Computed values

At the MACE-MPA-0 (machine-learned potential) level, ordered Si₀.₅Ge₀.₅ [Pmma, no. 51] (+3% (010) biaxial strain, out-of-plane dimension fixed) shows an E_strain of 21.54 meV/atom and an average of the two in-plane principal stresses (tension taken as positive) of 4.924 GPa.

At the GFN1-xTB (tight binding) level, ordered PbSe₀.₂Te₀.₈ [R3̄m, no. 166] (uniaxially strained by -4.5% along [112̄0], zero transverse strain) shows an E_strain of 32.41 meV/atom and a uniaxial normal stress (compression negative) of -7.905 GPa.

According to Stillinger-Weber (force field), Zn2SeTe [P-4m2] (-0.5% biaxial strain in the (100) plane) has an E_strain of 0.521 meV/atom and an average of the two in-plane principal stresses (tension taken as positive) of -0.666 GPa.

At the DFT (PBE) level, Ga₃AsSb₂ [Imm2, no. 44] (uniaxial strain ε = +0.5% along [010]) shows an E_strain of 0.172 meV/atom and a uniaxial normal stress (compression negative) of 0.410 GPa.

According to DFT (PBEsol), ordered GaP₀.₆As₀.₄ [R3m, no. 160] (uniaxial strain ε = +1% along [0001]) has an E_strain of 0.886 meV/atom and a uniaxial normal stress (compression negative) of 1.470 GPa.

According to SevenNet-0+D3(BJ) (machine-learned potential), BiSb3Te6 [R3m] (+1% biaxial strain in the (0001) plane) has an E_strain of 0.883 meV/atom and an average of the two in-plane principal stresses (tension taken as positive) of 0.428 GPa.

According to r2SCAN meta-GGA, La₃NbO₇ [Cmcm, no. 63] (biaxially strained by -3.6% in the (001) plane) has an E_strain of 33.72 meV/atom and an average of the two in-plane principal stresses (tension taken as positive) of -10.21 GPa.

According to DFT (PBEsol), ordered In₀.₂₅Al₀.₇₅N [P3m1, no. 156] (uniaxial strain ε = -1.2% along [0001]) has an E_strain of 1.593 meV/atom and a uniaxial normal stress (compression negative) of -3.514 GPa.

At the DFT (PBE) level, YSc₄N₅ [Immm, no. 71] (biaxially strained by +1.5% in the (001) plane) shows an E_strain of 6.798 meV/atom and an average of the two in-plane principal stresses (tension taken as positive) of 6.123 GPa.

At the PET-MAD-S 1.6 (machine-learned potential) level, wurtzite GaN [P63mc] (-1% uniaxial strain along [1-100]) shows an E_strain of 1.073 meV/atom and a uniaxial normal stress (compression negative) of -2.976 GPa.

At the SevenNet-0 (machine-learned potential) level, stannite-type Cu₂FeGeS₄ (uniaxial strain ε = -1.6% along [001]) (remark: not the ground state) shows an E_strain of 0.569 meV/atom and a uniaxial normal stress (compression negative) of -0.594 GPa.

At the DFT (PBEsol) level, NbCoSn [F4̄3m, no. 216] (biaxially strained by +1.5% in the (001) plane) shows an E_strain of 7.820 meV/atom and an average of the two in-plane principal stresses (tension taken as positive) of 5.039 GPa.